Simulation summary

r²SCAN+rVV10 predicts that Cs<sub>2</sub>WSe<sub>4</sub> (cesium tungsten selenide) (Pnma) has a main component V<sub>zz</sub> of the EFG tensor at W of 1.82 ×10²¹ V/m² and a W quadrupolar asymmetry parameter η<sub>Q</sub> of 0.81. DFT-r2SCAN predicts that ordered Ge<sub>0.0625</sub>Si<sub>0.9375</sub> (P-1) has a main component V<sub>zz</sub> of the EFG tensor at Ge of 2.13 ×10²¹ V/m², a Ge quadrupolar asymmetry parameter η<sub>Q</sub> of 0.02, an unsigned quadrupole coupling constant (QCC) of Ge of 10.1 MHz and a position of the highest-frequency peak in the germanium NQR spectrum of 1.68 MHz. DFT-r2SCAN gives Y<sub>3</sub>NiSi<sub>3</sub> (yttrium nickel silicide) (C2/m) a main component V<sub>zz</sub> of the EFG tensor at Ni of -2.40 ×10²¹ V/m², a Ni quadrupolar asymmetry parameter η<sub>Q</sub> of 0.37, an unsigned quadrupole coupling constant (QCC) of Ni of 9.41 MHz and a position of the highest-frequency peak in the nickel NQR spectrum of 4.81 MHz. DFT-r2SCAN gives the La-Y-Pt-In compound LaYPt<sub>4</sub>In<sub>2</sub> (P-6m2) a main component V<sub>zz</sub> of the EFG tensor at La of -8.83 ×10²¹ V/m², a La quadrupolar asymmetry parameter η<sub>Q</sub> of 0.00, an unsigned quadrupole coupling constant (QCC) of La of 44.0 MHz, a position of the highest-frequency peak in the lanthanum NQR spectrum of 9.42 MHz, a main component V<sub>zz</sub> of the EFG tensor at Y of -4.20 ×10²¹ V/m² and an Y quadrupolar asymmetry parameter η<sub>Q</sub> of 0.00.